First-principles data

Cu$_2$Pb$_3$GeAs$_6$ (space group P1) by r²SCAN => calculated band gap 0.00 eV